| formula | symmetry | case | theory | remark | average bond length change upon relaxation from the ideal cut [%] | max. NW cross-sectional width (nucleus to nucleus) [Å] |
|---|---|---|---|---|---|---|
| palladium monosilicide (PdSi) | No. 62 | isolated [010] nanowire with a diameter of 0.99 nm, made, 18 atoms per repeat, as Pd9Si9 | r2SCAN | - | -1.8 | 9.0 |
| hafnium nitride (HfN) | No. 225 | isolated [100] nanowire with a diameter of 0.44 nm, made, 6 atoms per repeat, as Hf3N3 | r2SCAN | magnetic here, unlike the bulk, perhaps spuriously | -3.7 | 3.2 |
| cobalt aluminide (CoAl) | No. 221 | isolated [110] nanowire with a diameter of 1.91 nm, made, 102 atoms per repeat, as Al51Co51 | PBEsol | - | -0.5 | 18.5 |